r²SCAN run on rhombohedral K2Mo3S4 (potassium molybdenum sulfide) [R-3] finished: B0 = 27 GPa
r²SCAN+rVV10 run on orthorhombic GaTi4Ge2SbO16 [Pmma] finished: B0 = 215 GPa